Simulation summary

clean α-Al2O3(0001) surface, etch step *AlF + HF(g) → *AlF-F + H (on 1 O) (HF splitting its H-F bond; once the site has reacted with 1 HF), cell area 1.37 nm²
functional: r²SCAN+rVV10
Al-F distance at the transition state (a bond that the reaction forms): 1.94 Å
F-H distance at the transition state (a bond that the reaction breaks): 1.26 Å
lower bound on the transition state's imaginary frequency: 91 cm-1

AlN(0001) with 75% of the top-layer Al atoms terminated by OH and 25% by H2O, etch step *Al + *OH + HF(g) + NH3(g) → *Al-F + H2O(g) + NH3(g) (HF turning OH into H2O, with NH3 as the proton's relay), in-plane cell area of 1.00 nm²
functional: r²SCAN+rVV10
remark: other bonds change too; the polar slab has an unscreened field; the saddle covers only a later part of the step; the surface is metastable, as it has a lower form
Al-F distance at the transition state (a bond that the reaction forms): 2.84 Å
N-H distance at the transition state (a bond that the reaction forms): 1.01 Å
O-H distance at the transition state (a bond that the reaction forms): 1.02 Å
F-H distance at the transition state (a bond that the reaction breaks): 2.75 Å
N-H distance at the transition state (a bond that the reaction breaks): 1.68 Å
O-Al distance at the transition state (a bond that the reaction breaks): 1.81 Å

RuAl(110) with 9.0 F per square nanometre adsorbed on its terrace, etch step *AlF2 + *F → AlF3(g) (the Al is an adatom, and takes F from the terrace), cell area 1.00 nm²
functional: r²SCAN+rVV10
remark: other bonds change too; r2SCAN+rVV10's magnetism here may be an artefact
Al-F distance at the transition state (a bond that the reaction forms): 2.77 Å
Al-F distance at the transition state (a bond that the reaction breaks, shorter of two): 1.73 Å
Al-F distance at the transition state (a bond that the reaction breaks, longer of two): 3.19 Å
Ru-F distance at the transition state (a bond that the reaction breaks): 3.70 Å
lower bound on the transition state's imaginary frequency: 40 cm-1